Simulation summary

CoTeI (space group Pmmn) / r2SCAN+rVV10 / volume 26.3 Å³/atom
CaZr2Ir2 (space group I4/mmm) / PET-OMAD-S (machine-learned potential) / elastic constant C44 26.30 GPa / Poisson's ratio (Hill average) 0.371 / longitudinal speed of sound in a polycrystal 4.287 km/s / transverse speed of sound in a polycrystal 1.939 km/s / elastic Debye temperature 232.7 K
Ir5Cu (space group P4/mmm) / SevenNet-l3i5 (machine-learned potential) (remark: without LO-TO splitting) / top optical phonon 231 cm-1
ordered ZnSnAs1.5Sb0.5 (space group C2) / PET-MAD-S 1.6 (machine-learned potential) / shear modulus (Hill average) 30.26 GPa / Young's modulus (Hill average) 76.60 GPa / Poisson's ratio (Hill average) 0.266 / longitudinal speed of sound in a polycrystal 4.134 km/s / transverse speed of sound in a polycrystal 2.335 km/s / elastic Debye temperature 258.6 K
SrCaMgS3 (space group C2/c) / DFT (PBEsol) / bulk modulus 61 GPa
MgCu2SiSSe3 (space group Cm) / HSE12 / calculated smallest direct gap 2.597 eV
Mo6RhNi (space group Pm-3) / MACE-MPA-0 (machine-learned potential) / volume 15.0 Å³/atom
CaMgSn (space group Pnma) / DFT (PBEsol) / density of states within about 0.4 eV of the Fermi level 0.198 states/eV per atom / shear modulus (Hill average) 30.61 GPa / Young's modulus (Hill average) 74.49 GPa / Poisson's ratio (Hill average) 0.217 / longitudinal speed of sound in a polycrystal 4.685 km/s / transverse speed of sound in a polycrystal 2.817 km/s
Rb2CuF5 (space group P4/mmm) / DFT (r2SCAN) (remark: not the ground state) / volume 18.3 Å³/atom
LiIn2SbTe2 (space group I-4m2) / rev-vdW-DF2 (remark: doubtful: the gap is so narrow that the bands may be inverted) / hole mass (harmonic mean over directions) 0.089 m_e
MnFe2Al2In (space group I4/mmm) / HSE12 (remark: doubtful: the cell isn't fully relaxed) / density of states within about 0.4 eV of the Fermi level 0.284 states/eV per atom / spin polarisation near the Fermi level -33.90 % / largest spin moment on one atom 4.367 μB
zircon (ZrSiO4), (110)-plane biaxial strain: +2%, cell clamped out of plane / TPSSh / calculated band gap 5.58 eV; vs measured: unstrained ZrSiO4 (body-centred tetragonal, I41/amd): band gap = 6.5 eV (approximate)
Ba3Sr3P3I2Cl (space group Cm) / PET-OMat-S (machine-learned potential) / transverse speed of sound in a polycrystal 1.932 km/s / elastic Debye temperature 192.1 K
SrCa2As2 (space group P-3m1) / r2SCAN+D3(BJ)-ATM / lowest optical phonon at the zone centre (negative if imaginary) 99.95 cm⁻¹ / mean electronic relative permittivity 6.448 / long-wavelength refractive index (mean over directions) 2.539 / birefringence (extraordinary less ordinary index) 0.081
ordered In0.6Al0.4P0.4Sb0.6 (space group R3m) / MACE-MPA-0 (machine-learned potential) / lowest optical phonon at the zone centre (negative if imaginary) 27.70 cm⁻¹
AgBGeO4 (space group I-4) / DFT (PBEsol) / volume 11.8 Å³/atom